PBEsol on HSE06 geometries gives a Co interstitial defect (Co_i) in Si (charge +1, spin 1, about Td symmetry, nucleus: Si with 4 Si at 2.35 to 2.36 Å, 4.73 Å from the atom with the most spin, mean of 4 alike) (remark: the isotropic part lacks core polarization) an isotropic ²⁹Si hyperfine coupling a of 0.65 MHz and an axial ²⁹Si hyperfine coupling b (A∥ = a + 2b) of -0.08 MHz.